Computed values

compound  symmetry  case  theory  result  experiment
Sr2ZnI6  P-1  -  r2SCAN  formation energy from the elements -1.53 eV/atom  -
CdZn3O4  I-42m  -  AFQMC on cohesion (with the RPA's size correction)  AFQMC atomization energy per atom 3.59 eV/atom; correlation share of E_coh 43 %  -
Fe3BiO6  P2_12_12_1  -  r2SCAN+U+rVV10  magnetic moment 0.50 μB/atom  -
Cu5YO4  P2/c  -  r2SCAN+rVV10  volume 13.7 Å^3/atom  -
VRhGe  Pnma  (100) surface  r2SCAN  workfunction 3.99 eV  -
MoTaO  P2_1  -  r2SCAN  theoretical density 11.31 g/cm3; decomposition energy ΔE_d (compound minus competing phases) 106 meV atom⁻¹; crystal binding energy relative to isolated atoms 6.91 eV/atom; total DOS at the Fermi energy 0.34 per eV per atom  -
Zn2Al2PN5  Pmmn  -  r2SCAN+rVV10  magnetic moment 0.00 μB/atom  -
InF3  P6_322  without spin polarization  r2SCAN  theoretical density 5.02 g/cm3; crystal binding energy relative to isolated atoms 4.06 eV/atom  InF3 (R-3c): cohesive energy 4.31 eV per atom (heats of formation); InF3 (hexagonal, R-3c): density 4.39 g/cm³ (298 K)